{"formula": "Na3Ca3AlP4", "sg": "P63mc", "xc": "r2SCAN", "11 component of the elastic stiffness tensor in Voigt notation [GPa]": 80.6, "12 component of the elastic stiffness tensor in Voigt notation [GPa]": 31.6, "13 component of the elastic stiffness tensor in Voigt notation [GPa]": 21.3, "33 component of the elastic stiffness tensor in Voigt notation [GPa]": 94.8, "44 component of the elastic stiffness tensor in Voigt notation [GPa]": 24.3}
{"formula": "Fe2TiSi", "sg": "P4/mmm", "xc": "r2SCAN", "color coordinate L*": 78, "a* coordinate in CIELAB color space": 1, "CIELAB b*": -5, "C* (CIELAB color)": 5}
{"formula": "C13H20O3", "sg": "P-1", "xc": "r²SCAN+rVV10 shifted to the HSE06 gap", "direct absorption edge (α = 1 μm⁻¹) [eV]": 5.18, "calculated blueshift of the absorption onset from the bandgap [eV]": 0.07, "direct absorption edge (α = 10 μm⁻¹) [eV]": 6.13, "α at 589 nm (direct transitions only) [per μm]": 0.00, "photovoltaic efficiency limit of a 0.5 μm film from direct optical transitions [%]": 0.0}
{"formula": "Y5Si2Sb2", "sg": "Cmce", "xc": "r²SCAN+rVV10", "average volume of yttrium atoms by Bader partitioning [Å³]": 17.1, "average volume of silicon atoms by Bader partitioning [Å³]": 31.7, "average volume of antimony atoms by Bader partitioning [Å³]": 41.7}
{"formula": "RhPd3Zn4", "sg": "Pmmm", "xc": "r2SCAN", "44 component of the elastic stiffness tensor in Voigt notation [GPa]": 53.7, "55 component of the elastic stiffness tensor in Voigt notation [GPa]": 93.0, "66 component of the elastic stiffness tensor in Voigt notation [GPa]": 94.1}
{"formula": "C4H2Cl2N4O2", "sg": "C2/c", "xc": "r²SCAN + SOC", "spin splitting of the valence band [meV]": 0.00, "coefficient α of the SOC-induced valence-band spin splitting [eV Å]": 0.00, "conduction band spin-splitting energy [meV]": 0.00, "SOC-induced spin-splitting parameter α (conduction band) [eV Å]": 0.00}
{"formula": "Fr3BrF2", "sg": "Immm", "xc": "r²SCAN+rVV10", "principal component of the electric field gradient at the bromine site [×10²¹ V/m²]": 1.87, "η_Q(Br)": 0.00, "magnitude of e²qQ/h at the Br site [MHz]": 14.0, "highest Br NQR frequency [MHz]": 6.98, "principal component of the electric field gradient at the fluorine site [×10²¹ V/m²]": 0.39, "η_Q(F)": 0.30}
{"formula": "Cs2YHg3F12", "sg": "R-3m", "xc": "r2SCAN", "imaginary part of the interband dielectric function at 0.5 eV": 1.5, "imaginary part of the interband dielectric function at 0.75 eV": 3.3, "imaginary part of the interband dielectric function at 1 eV": 0.28, "imaginary part of the interband dielectric function at 1.25 eV": 0.05, "imaginary part of the interband dielectric function at 1.5 eV": 0.01, "imaginary part of the interband dielectric function at 2 eV": 0.11}
{"formula": "BaPtIn3", "sg": "P4/nmm", "xc": "r2SCAN", "color coordinate L*": 82, "a* coordinate in CIELAB color space": -3, "CIELAB b*": 9, "C* (CIELAB color)": 10}
{"formula": "In5Ga2", "sg": "P4/mbm", "xc": "r2SCAN", "imaginary part of the interband dielectric function at 0.5 eV": 246, "imaginary part of the interband dielectric function at 0.75 eV": 127, "imaginary part of the interband dielectric function at 1 eV": 90, "imaginary part of the interband dielectric function at 1.25 eV": 51, "imaginary part of the interband dielectric function at 1.5 eV": 33, "imaginary part of the interband dielectric function at 2 eV": 13}
{"formula": "TiNb2Mn3", "sg": "P4/mmm", "xc": "r2SCAN", "fractional change in magnetic moment per fractional change in volume": 9.41, "bulk modulus [GPa]": 204}
{"formula": "CaYV2O6", "sg": "P21", "xc": "r²SCAN+U", "E_hull [meV atom⁻¹]": 0.0, "calculated density [g/cc]": 4.92}